Calculated properties

- CaO3Zr (P4/mbm): r²SCAN in-plane (ab) electron effective mass 0.77 m0, effective electron mass in the c direction 0.39 m0
- Sr2MnTiO6 (P4/mmm): r2SCAN+U in-plane (ab) electron effective mass 0.27 m0